Computed values

1. tetragonal SrAl<sub>2</sub>Se<sub>4</sub> in I422: TASK CBM effective mass 0.41 m0
2. Ga7N2P4As in R3m: DFT-PBEsol (remark: without LO-TO splitting) maximum zone-center phonon frequency (no LO-TO splitting) 590 1/cm
3. tetragonal ordered Hf<sub>0.5</sub>Zr<sub>0.5</sub>GeAs in P4mm: HSE12s (remark: doubtful) density of states within about 0.2 eV of the Fermi energy 0.289 states/eV per atom
4. orthorhombic ZnBiBr in Cmcm: DFT (LDA) bulk modulus B<sub>0</sub> 26 GPa
5. tetragonal Sc<sub>2</sub>Ag<sub>3</sub> in I4/mmm, at 7.5 GPa: DFT-PBEsol (remark: without LO-TO splitting) maximum zone-center phonon frequency (no LO-TO splitting) 258 1/cm
6. KCN in Pmmn: DFT (LDA) V/N 20.2 A^3/atom
7. triclinic ZnInAlSeTe<sub>3</sub> in P1: DFT-PBEsol V/N 29.7 A^3/atom
8. trigonal Co<sub>2</sub>Ge<sub>2</sub>Si in P-3m1: DFT-PBEsol calculated energy gap 0.00 eV
9. tetragonal NbNi<sub>8</sub> in I4/mmm: DFT-PBEsol V/N 11.0 A^3/atom
10. monoclinic Li<sub>4</sub>Sr<sub>3</sub>Sn<sub>2</sub>N<sub>6</sub> in C2/m: SevenNet-0 (machine-learned potential) (remark: doubtful: the cell is unstable against strain in DFT) bulk modulus B<sub>0</sub> 70 GPa
11. rhombohedral CO<sub>2</sub> in R-3m, at 3 GPa: MACE-MPA-0+D3(BJ) (machine-learned potential) lowest zone-center optical phonon frequency (negative if imaginary) 185.2 1/cm
12. orthorhombic Ba<sub>2</sub>CuNiGe<sub>6</sub> in Amm2, at 8 GPa: DFT-PBEsol lowest zone-center optical phonon frequency (negative if imaginary) 87.89 1/cm
13. AlIn3P3Sb in Pm: PET-OMat-S (machine-learned potential) aggregate compressional wave velocity V<sub>P</sub> 4.571 km/s, isotropic aggregate V<sub>S</sub> 2.542 km/s, Debye temperature from elastic constants 280.8 K
14. Li2CrOBr5 in Cm: PBEsol+U maximum local spin moment 1.320 μB
15. cubic ordered InSb<sub>0.75</sub>As<sub>0.25</sub> in Pm-3m: DFT-r2SCAN bulk modulus B<sub>0</sub> 59 GPa
16. zinc-blende Si<sub>0.5</sub>Ge<sub>0.5</sub>: DFT-r2SCAN unit cell dimension a 5.543 Å, density 3.927 g cm⁻³, mean NN distance 2.400 Å, closest interatomic contact involving silicon 2.400 Å
17. alpha-As<sub>2</sub>Te<sub>3</sub>: CAM-B3LYP calculated energy gap 3.11 eV [lab value: band gap = 1.0 eV (monoclinic, 0 K)]
18. orthorhombic LaGa<sub>3</sub> in Pmmn: PET-OMAD-S (machine-learned potential) V/N 20.6 A^3/atom
19. rhombohedral LaNiGe<sub>2</sub> in R-3m: DFT (LDA) calculated energy gap 0.00 eV
20. Cs2SnS2O8 in R-3m: mBJ (remark: doubtful) CBM effective mass 1.55 m0
21. ScAuS2 in R-3m: PET-MAD-S 1.6 (machine-learned potential) heat of formation -1.44 eV/atom
22. cubic Zr<sub>3</sub>N<sub>4</sub>, +2% biaxial strain in the (001) plane, other dimensions held: DFT-PBEsol calculated energy gap 0.51 eV [lab value: unstrained Zr3N4 (cubic (c-Zr3N4), I-43d): band gap = 1.6 eV]
23. HfZrTiS₆ in P3m1, -0.75% axial strain in the [112̄0] direction: HSE06+D3(BJ) calculated energy gap 0.90 eV
24. MgTlO6Cl in P312: MACE-MPA-0 (machine-learned potential) lowest zone-center optical phonon frequency (negative if imaginary) 75.01 1/cm
25. tetragonal TiCu<sub>4</sub>Al<sub>3</sub> in P4/mmm: PET-OMat-S (machine-learned potential) G<sub>Hill</sub> 53.18 GPa, Young's modulus E in the Hill approximation 139.7 GPa, elastic modulus C<sub>11</sub> 223.9 GPa, elastic modulus C<sub>12</sub> 41.30 GPa, elastic modulus C<sub>13</sub> 112.7 GPa, elastic modulus C<sub>33</sub> 144.9 GPa
26. trigonal BaLaAu<sub>2</sub>Sn<sub>2</sub> in P-3m1: DFT-HSE06 (remark: doubtful: it includes the strain energy of another functional's geometry) heat of formation -0.84 eV/atom
27. rhombohedral ScMnFeCo<sub>3</sub> in R3m: DFT-r2SCAN density 6.982 g cm⁻³, mean NN distance 2.540 Å, unit cell dimension a 4.821 Å, lattice parameter c 11.79 Å, average distance between Fe and its 6 nearest neighbours 2.408 Å, average distance between Co and its 6 nearest neighbours 2.409 Å
28. trigonal MgPbSnS<sub>3</sub> in P3m1: GLLB-SC CBM effective mass 0.33 m0
29. trigonal ZrV<sub>2</sub>S<sub>4</sub>Se<sub>2</sub> in P-3m1, -1.5% biaxial strain in the (0001) plane: r²SCAN+rVV10 magnetic moment per atom 0.23 μ_B/atom
30. orthorhombic Ta<sub>2</sub>Ni<sub>2</sub>Sn in Cmmm, on the lattice of Zr2Ni2Sn: PET-OMat-S (machine-learned potential) (remark: without LO-TO splitting) maximum zone-center phonon frequency (no LO-TO splitting) 252 1/cm
31. hexagonal Ti<sub>6</sub>InSn<sub>2</sub> in P-62m: DFT-PBEsol V/N 18.5 A^3/atom
32. BeSe in P42/mnm, +2% uniaxial strain along [001], other dimensions held: DFT (LDA) calculated energy gap 2.81 eV [lab value: unstrained BeSe (adamantine, F-43m): band gap = 4.3 eV (300 K)]